First-principles data

[r2SCAN+D3(BJ)-ATM] Rb3NaW2O8 (No. 164), H_O (2-fold site), 1 out of 16 (remark: doubtful: it includes the strain energy of another functional's geometry): energy of substitution = 5.2 eV
[r2SCAN+rVV10] Ta6VRu (No. 139), W_V, 1 out of 4: density of states within about 0.4 eV of the Fermi energy = 0.859 states/eV per atom
[r2SCAN meta-GGA] Ba2AlSbO6 (Fm-3m), Cd substituting for Al, 1 in 4: energy of substitution = 6.8 eV
[SevenNet-l3i5 (machine-learned potential)] MgAg8Sn2 (No. 12): frequency of the lowest Γ-point optical mode (negative values denote imaginary frequencies) = 49.20 cm-1
[HISS] Ti5PtZn2(1 0 0) slab (No. 139), 5.7 Å thick film (remark: doubtful: it includes the strain energy of another functional's geometry): E_surf = 2.0 J/m2
[r2SCAN meta-GGA] Ti6CrMn3Ir2 (No. 38): density of states within about 0.4 eV of the Fermi energy = 0.457 states/eV per atom, spin polarisation in the vicinity of the Fermi level = -57.44 %, largest local magnetic moment (spin contribution) = 2.348 Bohr magnetons, ΔH_mix relative to Ti6CrMn5 (Cmmm) and Ti6CrIr5 (Cmmm) = -90.66 meV/atom
[rVV10] HfTiSSe3 (No. 6), isolated sheet, 2 monolayers: cleaving energy = 0.4 J/m2
[OFR2] Sc3AsTe (No. 11): density of states within about 0.2 eV of the Fermi energy = 0.802 states/eV per atom
[r2SCAN meta-GGA] Sc3NiAl3Si2(10-10) slab (No. 189), 17.0 Å thick film: density of states within about 0.2 eV of the Fermi energy = 0.380 states/eV per atom
[DFT (PBEsol)] CsCu5Se3(1 0 0) slab (No. 51), 9.9 Å thick film: E_surf = 0.5 J/m2
[DFT (PBEsol)] MoN (No. 194): unit-cell edge length a = 2.830 Å, c = 11.29 Å
[DFT (PBEsol)] Sr2Cu (No. 12): atomic volume = 36 Å³ per atom